Simulation summary

Formula & Symmetry & Functional & Volume [Å³/atom] \\
\hline
Al5Co4V & P4/mmm & PBEsol & 11.8 \\